First-principles data

[optB88-vdW] gamma-indium(II) selenide, uniaxially strained by +1% along [0001]: lowest zone-centre optic mode frequency (negative when imaginary) = 43.34 1/cm
[PET-OMat-S (machine-learned potential)] zinc-blende gallium monophosphide, (001)-plane biaxial strain: -1%: lowest zone-centre optic mode frequency (negative when imaginary) = 350.1 1/cm